{"formula": "a-InGaZnO4 model prepared by cooling at 3 K/ps", "case": "O atom (bonded to 1 In, 1 Ga and 1 Zn; 3.68 Å from the defect) at an O vacancy (charge +2; the missing O was bonded to 1 In, 1 Ga and 2 Zn; nearest metals Zn at 1.8 Å, Zn at 1.8 Å, Ga at 2.7 Å, In at 3.0 Å and Zn at 3.0 Å)", "xc": "DFT (r2SCAN)", "remark": "such values missed their lab check; a learned potential made the glass; includes a lasting rearrangement of the glass", "¹⁷O QCC (C_Q) [MHz]": 2.22, "quadrupolar asymmetry": 0.82}